Simulation summary

Calculations on Ti2CuC (space group P63/mmc) with r²SCAN yield a net magnetic moment of 0.12 μB/atom.
With r2SCAN+rVV10, we obtain for 1T-Nb2CS2 (space group P-3m1) a net magnetic moment of 0.00 μB/atom.
Calculations on FeTa4P (space group P4/mcc) with r²SCAN (remark: the magnetic order is undecided) yield a net magnetic moment of 0.00 μB/atom.
Calculations on TiMg2O4 (space group Pnma) with r²SCAN yield a net magnetic moment of 0.00 μB/atom.
With PBE, we obtain for PtEuSi (space group P-6m2) a net magnetic moment of 0.00 μB/atom.
Calculations on RhGe (space group P63/mmc) with r²SCAN yield a net magnetic moment of 0.00 μB/atom.
With r²SCAN, we obtain for Cu2Se (space group Cmcm) a net magnetic moment of 0.00 μB/atom.
With r²SCAN, we obtain for LaLi2KAs2 (space group P-3m1) a net magnetic moment of 0.00 μB/atom.
With r2SCAN+rVV10, we obtain for MnTl2KCl5 (space group P4/mmm) a net magnetic moment of 0.00 μB/atom.
Calculations on KH4Cl5 (space group I41/a) with r²SCAN yield a net magnetic moment of 0.00 μB/atom.
With r²SCAN, we obtain for Mn2PrNaO6 (space group R32) (remark: 4f moments left out) a net magnetic moment of 0.00 μB/atom.
With HSE06+D3, we obtain for SrGeOTeS (space group P212121) a net magnetic moment of 0.00 μB/atom.